Simulation summary

When a pair of neutral Ba and Hg atoms in vacuum (lowest electronic state found, relative to the separated-atom limit) is calculated with scalar-relativistic MP2 (remark: not checked against measurements; less sure, as one determinant describes the pair poorly), the interatomic potential at 0.8 Å is 938.9 eV.

We ran a mean-field microkinetic model on rev-vdW-DF2 (worse than guessing on published processes) on thermal ALD of Mo3Si on Si-terminated Mo3Si(110) from MoF5, then SiH2I2 (doses: 10 Pa for 2 s then 100 Pa for 10 s, with 5 s purges) (remark: this model missed its lab check; growth from the precursor alone may be false; some by-products' volatility is assumed; saturation is unsure, as dense layers rebuild the surface; by-products leave only because the model's crowding weakens their binding; self-limited growth, off the film's composition; the amount may depend on the film's assumed reach) and found that its net Mo GPC at 200 °C is 8.0 atoms/nm², its net Si GPC at 200 °C is 16 atoms/nm², its net Mo GPC at 300 °C is 15 atoms/nm², its net Si GPC at 300 °C is 30 atoms/nm², its net Mo GPC at 400 °C is 19 atoms/nm² and its net Si GPC at 400 °C is 38 atoms/nm².

We ran r2SCAN meta-GGA on Al_C in diamond (C) (q = -1) (remark: such values missed their lab check) and found that its initial-state C 1s core-level binding-energy shift relative to the perfect crystal, averaged over 4 atoms 1.8 Å from the defect center is -3.22 eV and its initial-state C 1s core-level binding-energy shift relative to the perfect crystal, averaged over 11 atoms 2.6 Å from the defect center is -0.83 eV.

When the reaction O-Hf(NEtMe)3* + N2H4 → O-Hf(NEtMe)2(NHNH2)* + HNEtMe (co-reactant's ligand exchange; following O-H* + Hf(NEtMe)4 → O-Hf(NEtMe)3* + HNEtMe; the grafted Hf is bonded to one O and one OH of the surface) on α-cristobalite SiO2(101) with 4.9 single Si-OH groups per nm² (slab model with a 1.63 nm² lateral cell) is calculated with r²SCAN+rVV10 (remark: not checked against measurements; includes a rearrangement after desorption; other bonds change too), the E_des (product) is -0.09 eV.

When the reaction [C4H9O3P]H* + MoCl5 → [C4H9O3P]MoCl4* + HCl at a full inhibitor layer of butylphosphonic acid (bound by BuPO3H2 → PC4H10O3* + ½ H2; 5.6 per nm²) on clean TiN(100) (supercell area 1.78 nm², p_gas = 10 Pa) is calculated with transition-state theory on rev-vdW-DF2//r²SCAN+rVV10 (remark: not checked against measurements; from a constrained structure, not a true saddle; the adsorbed precursor is ionized, so this holds only at about one per cell; the final products' energy is unknown; with estimated vibrations), the log10(r_net / s⁻¹) per site at 250 °C, competing reactions neglected is -54.9, the log10(r_net / s⁻¹) per site at 400 °C, competing reactions neglected is -43.2 and the log10(r_net / s⁻¹) per site at 550 °C, competing reactions neglected is -35.7.

We ran RPBE//rev-vdW-DF2 on CH2CHCH2-covered Co/Si-terminated CoSi2(110) (slab area 1.21 × 10⁻¹⁴ cm² per cell) (remark: not checked against measurements) and found that its mean formation energy per adsorbate at 0.8 per nm², against CH4(g) and H2(g) is 3.19 eV, its mean formation energy per adsorbate at 1.6 per nm², against CH4(g) and H2(g) is 3.20 eV, its mean formation energy per adsorbate at 2.5 per nm², against CH4(g) and H2(g) is 3.31 eV, its mean formation energy per adsorbate at 3.3 per nm², against CH4(g) and H2(g) is 3.36 eV, its mean formation energy per adsorbate at 4.9 per nm², against CH4(g) and H2(g) is 3.96 eV and its mean formation energy per adsorbate at 6.6 per nm², against CH4(g) and H2(g) is 4.22 eV.

When the aqueous cleavage of the Si-Ge bond of SiH2(OH)-Ge(GeH3)3 (a cluster model of SiGe) by HF2⁻ (3 further explicit waters, etchant at 1 mol/L, associative path) is calculated with ωB97M-V/C-PCM//B3LYP-D4 (remark: this method missed its lab check; in ωB97M-V/SMD it lies below a neighboring minimum, so is no barrier from that side; the vibrations don't confirm a saddle), the free energy of the second transition state (Si–Ge bond breaking) relative to the isolated reactants at 25 °C is 22.3 kJ mol⁻¹.

We ran CCSD(T)//ωB97X-D3(BJ) on dissociative ionization of gaseous OF by electron impact to form O⁺ + F + 2 e⁻ (remark: not checked against measurements) and found that its 0 K thermochemical threshold energy is 15.62 eV.

When the aqueous cleavage of the Si-O bond of Si(OH)3-OAs(OH)2 (a cluster model of arsenic-doped oxide) by water (neat H₂O, associative path, 3 added explicit H₂O) is calculated with ωB97M-V/SMD//B3LYP-D4 (remark: this method missed its lab check), the electronic energy of the reactant complex relative to the isolated reactants is -48.1 kJ mol⁻¹, the electronic energy of transition state 1 (silicon–oxygen bond formation) referenced to the infinitely separated reactants is -3.5 kJ mol⁻¹, the electronic energy of intermediate 1 (adduct) referenced to the infinitely separated reactants is -11.0 kJ mol⁻¹, the ΔE_elec of the H-transfer transition state TS2 vs. separated reactants is 16.5 kJ mol⁻¹, the ΔE_elec of INT2 (adduct) vs. separated reactants is 9.7 kJ mol⁻¹ and the E_el(TS3, Si–O breaking and H transfer) − E_el(separated reactants) is 27.3 kJ mol⁻¹.

When an O atom (neighbours Zn at 2.05 Å (which has 4 O), Zn at 2.06 Å (4 O), In at 2.13 Å (5 O), In at 2.38 Å (5 O); 2.29 Å from the defect) at an O vacancy holding one H (charge +1; as H on metal; the missing O was bonded to 3 In and 1 Ga; nearest metals Ga at 1.8 Å, In at 2.4 Å, In at 2.5 Å, In at 2.5 Å and Ga at 3.6 Å) in a-InGaZnO (In:Ga:Zn = 2:1:2) is calculated with LAK ΔSCF on r²SCAN geometries (remark: not checked against measurements; a learned potential made the glass; without the cell's charged background, about 0.2 eV higher per unit of positive charge), the O 1s XPS binding energy shift vs. the mean over O atoms in the defect-free film is 0.01 eV.

When Sc_Si in Si (net magnetization 1 μB (q = 0), 0 μB (q = -1)) is calculated with HSE06 hybrid DFT (remark: such values missed their lab check), the ħω_eff, charge state q = 0, along the 0/-1 configuration coordinate is 11 meV, the energy released on relaxing charge state -1 from the equilibrium geometry of charge state 0 to its own is 0.21 eV, the S (q = -1, from the q = 0 geometry) is 15, the ħω_eff, charge state q = -1, along the 0/-1 configuration coordinate is 14 meV and the luminescence band width at 0 K for capture of an electron by the defect with charge 0 is 0.08 eV.

When SiClN(CH3)2_ad → SiN(CH3)2_ad + Cl_ad on IrSi (011) (Si-terminated, axes b < a < c) is calculated with optB88-vdW//rev-vdW-DF2 (remark: the same calculation in rev-vdW-DF2 missed its lab check), the energy barrier for the surface reaction from the adsorbed initial state is 0.72 eV.

We ran r²SCAN with HSE06 band edges on Be_Si in 3C-SiC (F-43m) (atoms exchanged with reservoirs of the pure elements) (remark: not checked against measurements) and found that its midgap formation energy is 3.57 eV and its ground-state defect charge for E_F − E_V = E_g/2 is -1 e.

When Al (Fm-3m) (constant hydrostatic P = 8 GPa, tension ∥ [111], other σ_ij relaxed, σ and ε referenced to the state under P alone) is calculated with r2SCAN meta-GGA (remark: past the first instability in r2SCAN), the ε_trans (⊥ load, ⊥ [1-10]) at ε_axial = +35% is -4.0 %.

When one H2 molecule in amorphous HfSiO4 (at one cell's bottleneck, in a ring of 3 Hf, 2 Si and 5 O atoms, centred 2.06 Å from the nearest atom of the undisturbed glass, closest contact H to O 2.22 Å) is calculated with transition-state theory on r²SCAN+rVV10 (remark: not checked against measurements; a learned potential made the glass; the top is approximate, as no saddle converged; uncertain by an order of magnitude or more; a real film may be far more permeable), the log10 of that cell's dilute-gas permeability in mol/(m s Pa) at 25 °C is -24.4, the log10 of that cell's dilute-gas permeability in mol/(m s Pa) at 200 °C is -20.3, the log10 of that cell's dilute-gas permeability in mol/(m s Pa) at 400 °C is -18.2 and the log10 of that cell's dilute-gas permeability in mol/(m s Pa) at 900 °C is -16.1.

We ran optB86b-vdW on r²SCAN geometries on Co diffusing by the vacancy mechanism in Ta (Im-3m) (on the Ta sublattice, in a pair with one Ta vacancy) and found that its Co magnetic moment at the saddle point is 0.74 μB.